Simulation summary

[r2SCAN+rVV10] Cs2Sc2ZrSe6 [C2/m]: DOS effective mass md* of the conduction band = 1.4 mₑ, effective DOS Nc (T = 300 K) = 4.4e+19 cm⁻³, energy difference between the first and second conduction bands = 0.30 eV, hole eff. mass = 0.57 mₑ, hole DOS mass mdh = 1.6 mₑ, Nv at 300 K = 5.1e+19 cm⁻³
[DFT (r2SCAN)] Ca3 Lu4 O9 [R3]: DOS effective mass md* of the conduction band = 0.44 mₑ, effective DOS Nc (T = 300 K) = 7.2e+18 cm⁻³, energy difference between the first and second conduction bands = 1.18 eV, hole eff. mass = 2.5 mₑ, hole DOS mass mdh = 4.1 mₑ, Nv at 300 K = 2.1e+20 cm⁻³
[r2SCAN+rVV10] Mn2 Se8 Zr3 [C2/m]: DOS effective mass md* of the conduction band = 0.64 mₑ, effective DOS Nc (T = 300 K) = 1.3e+19 cm⁻³, energy difference from the first conduction band to the next with the same spin = 0.06 eV, hole eff. mass = 0.75 mₑ, hole DOS mass mdh = 0.80 mₑ, Nv at 300 K = 1.8e+19 cm⁻³
[DFT (r2SCAN)] B5 Na3 O10 Sr1 [P-1]: DOS effective mass md* of the conduction band = 0.57 mₑ, effective DOS Nc (T = 300 K) = 1.1e+19 cm⁻³, energy difference between the first and second conduction bands = 1.55 eV, hole eff. mass = 12 mₑ, hole DOS mass mdh = 11 mₑ, Nv at 300 K = 8.8e+20 cm⁻³
[DFT (r2SCAN)] H2 O10 S2 U1 [P21/c]: DOS effective mass md* of the conduction band = 34 mₑ, effective DOS Nc (T = 300 K) = 5e+21 cm⁻³, energy difference between the first and second conduction bands = 0.00 eV, hole eff. mass = 21 mₑ, hole DOS mass mdh = 15 mₑ, Nv at 300 K = 1.5e+21 cm⁻³
[r2SCAN+rVV10] Ba2 Bi2 Ca1 [Ibam]: DOS effective mass md* of the conduction band = 0.39 mₑ, effective DOS Nc (T = 300 K) = 6e+18 cm⁻³, energy difference between the first and second conduction bands = 0.08 eV, hole eff. mass = 0.36 mₑ, hole DOS mass mdh = 0.49 mₑ, Nv at 300 K = 8.6e+18 cm⁻³
[DFT (r2SCAN)] Be2 K3 O6 Pa1 [P-3m1]: DOS effective mass md* of the conduction band = 4.4 mₑ, effective DOS Nc (T = 300 K) = 2.3e+20 cm⁻³, energy difference between the first and second conduction bands = 0.03 eV, hole eff. mass = 3.2 mₑ, hole DOS mass mdh = 4.9 mₑ, Nv at 300 K = 2.7e+20 cm⁻³
[r2SCAN+U] Cu1 Mn2 O12 P3 [P-1]: DOS effective mass md* of the conduction band = 4.9 mₑ, effective DOS Nc (T = 300 K) = 2.7e+20 cm⁻³, energy difference from the first conduction band to the next with the same spin = 0.60 eV, exchange splitting between the conduction band minima of the two spin channels = 1.88 eV, hole eff. mass = 29 mₑ, hole DOS mass mdh = 9.7 mₑ
[DFT (r2SCAN)] Cs4 F10 Np1 [I4/m]: DOS effective mass md* of the conduction band = 28 mₑ, effective DOS Nc (T = 300 K) = 3.8e+21 cm⁻³, energy difference from the first conduction band to the next with the same spin = 0.01 eV, hole eff. mass = 50 mₑ, hole DOS mass mdh = 23 mₑ, Nv at 300 K = 2.7e+21 cm⁻³
[r2SCAN+rVV10] Ba2Sr2Bi2Se [I4/mmm]: DOS effective mass md* of the conduction band = 0.36 mₑ, effective DOS Nc (T = 300 K) = 5.4e+18 cm⁻³, energy difference between the first and second conduction bands = 0.33 eV, hole eff. mass = 0.53 mₑ, hole DOS mass mdh = 1.4 mₑ, Nv at 300 K = 4.2e+19 cm⁻³
[DFT (r2SCAN)] Ca2 O18 Ru7 [P-1]: DOS effective mass md* of the conduction band = 4.9 mₑ, effective DOS Nc (T = 300 K) = 2.7e+20 cm⁻³, energy difference from the first conduction band to the next with the same spin = 0.00 eV, hole eff. mass = 5.0 mₑ, hole DOS mass mdh = 7.1 mₑ, Nv at 300 K = 4.7e+20 cm⁻³
[r2SCAN+rVV10] Br2 I1 Rb1 Zn1 [P21/m]: DOS effective mass md* of the conduction band = 0.39 mₑ, effective DOS Nc (T = 300 K) = 6.2e+18 cm⁻³, energy difference between the first and second conduction bands = 0.21 eV, hole eff. mass = 3.4 mₑ, hole DOS mass mdh = 8.3 mₑ, Nv at 300 K = 6e+20 cm⁻³
[DFT (r2SCAN)] F8 Hg1 K2 Pb1 [P2/m]: DOS effective mass md* of the conduction band = 1.1 mₑ, effective DOS Nc (T = 300 K) = 2.8e+19 cm⁻³, energy difference between the first and second conduction bands = 1.54 eV, hole eff. mass = 5.4 mₑ, hole DOS mass mdh = 6.0 mₑ, Nv at 300 K = 3.6e+20 cm⁻³
[r2SCAN+U] Co1 Li1 Na1 O3 [C2/c]: DOS effective mass md* of the conduction band = 4.9 mₑ, effective DOS Nc (T = 300 K) = 2.7e+20 cm⁻³, energy difference from the first conduction band to the next with the same spin = 0.62 eV, hole eff. mass = 2.6 mₑ, hole DOS mass mdh = 5.4 mₑ, Nv at 300 K = 3.2e+20 cm⁻³
[DFT (r2SCAN)] Cl3 N1 Np2 [C2/m]: DOS effective mass md* of the conduction band = 3.3 mₑ, effective DOS Nc (T = 300 K) = 1.5e+20 cm⁻³, energy difference from the first conduction band to the next with the same spin = 0.30 eV, hole DOS mass mdh = 16 mₑ, Nv at 300 K = 1.5e+21 cm⁻³, separation of the two highest valence bands in the VBM spin channel = 0.20 eV
[r2SCAN+U+rVV10] Br7 Cs3 Mo1 [Cm]: DOS effective mass md* of the conduction band = 2.4 mₑ, effective DOS Nc (T = 300 K) = 9.4e+19 cm⁻³, energy difference from the first conduction band to the next with the same spin = 2.31 eV, exchange splitting between the conduction band minima of the two spin channels = 1.69 eV, hole eff. mass = 3.4 mₑ, hole DOS mass mdh = 2.1 mₑ
[r2SCAN+U] mozartite CaMnSiO4(OH): DOS effective mass md* of the conduction band = 1.6 mₑ, effective DOS Nc (T = 300 K) = 5e+19 cm⁻³, energy difference from the first conduction band to the next with the same spin = 0.00 eV, exchange splitting between the conduction band minima of the two spin channels = 1.46 eV, hole eff. mass = 1.8 mₑ, hole DOS mass mdh = 1.1 mₑ
[DFT (r2SCAN)] NaInCr4S8 [F-43m]: DOS effective mass md* of the conduction band = 0.18 mₑ, effective DOS Nc (T = 300 K) = 1.9e+18 cm⁻³, energy difference from the first conduction band to the next with the same spin = 0.80 eV, exchange splitting between the conduction band minima of the two spin channels = 0.32 eV, hole eff. mass = 3.6 mₑ, hole DOS mass mdh = 9.6 mₑ
[r2SCAN+rVV10] Np1 Rb4 S8 Y3 [R-3m]: DOS effective mass md* of the conduction band = 0.55 mₑ, effective DOS Nc (T = 300 K) = 1e+19 cm⁻³, energy difference from the first conduction band to the next with the same spin = 0.02 eV, exchange splitting between the conduction band minima of the two spin channels = 0.14 eV, hole eff. mass = 2.2 mₑ, hole DOS mass mdh = 2.7 mₑ
[DFT (r2SCAN)] La2 Mn1 S6 Zr1 [P21/c]: DOS effective mass md* of the conduction band = 2.0 mₑ, effective DOS Nc (T = 300 K) = 7e+19 cm⁻³, energy difference from the first conduction band to the next with the same spin = 0.02 eV, hole eff. mass = 3.3 mₑ, hole DOS mass mdh = 2.8 mₑ, Nv at 300 K = 1.2e+20 cm⁻³
[DFT (r2SCAN)] Ba1 Cd1 Cu2 F8 [I422]: DOS effective mass md* of the conduction band = 32 mₑ, effective DOS Nc (T = 300 K) = 4.4e+21 cm⁻³, energy difference from the first conduction band to the next with the same spin = 0.00 eV, hole DOS mass mdh = 37 mₑ, Nv at 300 K = 5.7e+21 cm⁻³, separation of the two highest valence bands in the VBM spin channel = 0.00 eV
[r2SCAN+rVV10] Na2PuBr5 [Cmcm]: DOS effective mass md* of the conduction band = 6.8 mₑ, effective DOS Nc (T = 300 K) = 4.5e+20 cm⁻³, energy difference from the first conduction band to the next with the same spin = 0.00 eV, exchange splitting between the conduction band minima of the two spin channels = 1.66 eV, hole DOS mass mdh = 17 mₑ, Nv at 300 K = 1.7e+21 cm⁻³
[r2SCAN+U] Ca1 O7 Si2 U1 [C2]: DOS effective mass md* of the conduction band = 7.7 mₑ, effective DOS Nc (T = 300 K) = 5.4e+20 cm⁻³, energy difference from the first conduction band to the next with the same spin = 0.04 eV, exchange splitting between the conduction band minima of the two spin channels = 0.72 eV, hole eff. mass = 45 mₑ, hole DOS mass mdh = 15 mₑ
[r2SCAN+rVV10] Ag1 Cl6 Hf1 Na1 [P-31c]: DOS effective mass md* of the conduction band = 11 mₑ, effective DOS Nc (T = 300 K) = 9.4e+20 cm⁻³, energy difference between the first and second conduction bands = 0.00 eV, hole eff. mass = 15 mₑ, hole DOS mass mdh = 20 mₑ, Nv at 300 K = 2.2e+21 cm⁻³